DFT results

Crystal	Symmetry	System	Functional	Remark	Result
Ba2CaCu2ZnO6 (101) surface	P4/mmm, no. 123	3.7 Å thick	EV93	-	density of states within about 0.2 eV of the Fermi level 0.483 states/eV per atom
SnSb4Te7	P-3m1, no. 164	Pb_Sb (site 1 of 2), 1/12 substitution	PET-OMat-S (machine-learned potential)	doubtful: it includes the strain energy of another functional's geometry	substitution energy -0.5 eV
Y2PtCu4Ga3	P-4m2, no. 115	La_Y, 1/8 substitution	vdW-DF2	-	density of states within about 0.4 eV of the Fermi level 0.537 states/eV per atom
WMoS3Se	Cm, no. 8	neutral Se_S (site 2 of 3), 36-atom host supercell	DSH	-	theoretical widest gap near the Fermi level 1.398 eV; theoretical gap between filled and empty levels 1.398 eV
Sc2HfIn3	P4/mmm, no. 123	-	r2SCAN-L	-	density of states within about 0.4 eV of the Fermi level 0.809 states/eV per atom
Co2Cu2Al (001) surface	I4/mmm, no. 139	7.1 Å thick	r2SCAN	-	net magnetic moment 0.6 μB per atom
Cu2WO4	P-1	Ca substituting for Cu (site 1 of 5), 1 in 8	PBEsol	-	net spin moment of the cell 1 μB
BaInP (110) surface	P4/nmm, no. 129	9.6 Å thick	r2SCAN	-	work function 3.5 eV